Computed values

formula  symmetry  case  functional  remark  ΔE_f [eV/atom]  experiment
K5CuS3  P-62m, #189  -  PBE  -  -0.8  -
LuTbFe4  F-43m, #216  -  PET-OMat-S (machine-learned potential)  -  -0.1  -
SnWSe4  P2/m, #10  -  MACE-MPA-0 (machine-learned potential)  doubtful: it includes the strain energy of another functional's geometry  -0.2  -
Zn5S2Se2Te  I-4m2, #119  -  LDA  doubtful: it includes the strain energy of another functional's geometry  -0.6  -
Mo3Ti  Pm-3n, #223  -  PET-OMat-S (machine-learned potential)  -  0.0  -
MnSe2O6  P2_1/c, #14  -  PBE+U  -  -1.4  -
LiY3Pd2Zn2  R-3m  -  revPBE  -  -0.4  -
Mg2Pb3S4Se  Imm2, #44  -  PBEsol  -  -0.8  -
tetragonal K2SnCl6  -  -  rSCAN  doubtful: it includes the strain energy of another functional's geometry  -1.7  K2SnCl6 (Fm-3m): formation enthalpy -1477 kJ/mol (298 K)
SnSi5Ge6  Cm, #8  -  PBEsol  -  0.0  -
Nb2SiAs  P6_3/mmc, #194  -  MACE-MPA-0 (machine-learned potential)  -  -0.5  -
K2AgVTe4  Fddd, #70  -  AM05  -  -0.5  -
ScInSiGeO7  C2  C2 order with 100% unlike pairs  SevenNet-l3i5 (machine-learned potential)  -  -2.4  -
Hg5SSe4  R3m  -  LDA  -  -0.2  -
WC-type MoN  P-6m2, #187  -  PET-OMAD-S (machine-learned potential)  -  -0.5  MoN (phase not stated): formation enthalpy -70 kJ/mol
NbCo6Ge4Si2  P-6m2, #187  -  r2SCAN  -  -0.2  -